Simulation summary

## ZrNi2Ge3 (I4/mmm), Si substituting for Ge (7-fold site), 1 in 12
BEEF-vdW results
remark: doubtful: it includes the strain energy of another functional's geometry
energy of substitution: -0.30 eV

## Al1 As6 Ga2 In3 (#25), Ge_Ga defect, 1 out of 4
LDA results
remark: doubtful
energy of substitution: 1.07 eV

## S8 Sn1 Ta1 V2 (#10), Al_V defect (site 2 of 2), 1 out of 4
MACE-MPA-0 (machine-learned potential) results
remark: doubtful: it includes the strain energy of another functional's geometry
energy of substitution: -0.08 eV

## Ga1 Sb2 Ti3 Zr3 (#189), Pb_Sb defect, 1 out of 6
PET-OMAD-S (machine-learned potential) results
energy of substitution: 1.40 eV

## Mg3CdO4 (Pmn21), Hg substituting for Cd, 1 in 4
r²SCAN+D3(BJ)-ATM results
remark: doubtful: it includes the strain energy of another functional's geometry
energy of substitution: 1.87 eV

## Ga1 Sr1 Zn1 (#194), Cd_Zn defect, 1 out of 8
HSE results
energy of substitution: -0.04 eV

## Cs3FeBr5 (I4/mcm), Se substituting for Br (next to 1 Fe), 1 in 20
PET-OMat-S (machine-learned potential) results
energy of substitution: 1.21 eV

## C5 Ti8 (#166), Al_Ti defect (3-fold site), 1 out of 16
r²SCAN results
energy of substitution: 0.98 eV

## F6 Ir1 Zn1 (#148), Nb_Ir defect, 1 out of 4
GGA-PBEsol results
energy of substitution: -8.99 eV

## SrIr5Zn7 (C2), Au substituting for Zn (next to 5 Ir, 1 Sr and 4 Zn), 1 in 14
HSE results
remark: doubtful: it includes the strain energy of another functional's geometry
energy of substitution: 0.62 eV

## Bi1 Ni2 Sc4 Zr1 (#69), Pb_Bi defect, 1 out of 4
GGA-PBEsol results
energy of substitution: 0.51 eV

## As1 Ga1 In1 P1 (#25), S_P defect (next to 2 Ga and 2 In), 1 out of 8
r²SCAN results
remark: doubtful
energy of substitution: 0.29 eV

## Sc2Cu2Zn3 (C2/m), Cd substituting for Zn (12-fold site), 1 in 12
HSE results
energy of substitution: 0.33 eV

## 4H-germanium, Mo_Ge defect (site 2 of 2), 1 out of 32
GGA-PBEsol results
energy of substitution: 3.07 eV

## Hf3 S5 Te1 (#156), As_S defect (site 3 of 5), 1 out of 20
HSE06+D3(BJ) results
energy of substitution: 2.88 eV

## CsCl-type cobalt monosilicide (#221), Zn_Si defect, 1 out of 16
GGA-PBEsol results
remark: doubtful
energy of substitution: -0.07 eV

## Mo4GaTe4S4 (I-4m2), Se substituting for S, 1 in 8
r²SCAN results
remark: doubtful: it includes the strain energy of another functional's geometry
energy of substitution: 0.28 eV

## Ca2 Ga4 Ir1 Pd3 (#21), Sn_Ga defect (site 1 of 3), 1 out of 12
HSE results
energy of substitution: 0.26 eV

## Co2FeAl (Fm-3m), Pt substituting for Co, 1 in 16
BEEF-vdW results
remark: doubtful: it includes the strain energy of another functional's geometry
energy of substitution: -0.35 eV

## Ir1 Sn2 (#225), Ti_Sn defect, 1 out of 16
LDA results
remark: doubtful: it includes the strain energy of another functional's geometry
energy of substitution: -1.09 eV

## IrRh3 (I4/mmm), Mn substituting for Rh (site 1 of 2), 1 in 24
r²SCAN results
remark: doubtful
energy of substitution: -0.90 eV

## Ba5V5O14 (P-3m1), Ta substituting for V (site 2 of 3), 1 in 5
r²SCAN+rVV10 results
remark: doubtful
energy of substitution: -0.04 eV

## Bi3 Cu1 La5 (#193), Ag_Cu defect, 1 out of 4
GGA-PBEsol results
energy of substitution: -0.28 eV

## rhombohedral Bi (R-3m), Sr substituting for Bi, 1 in 32
optB88-vdW results
remark: doubtful: it includes the strain energy of another functional's geometry
energy of substitution: -0.98 eV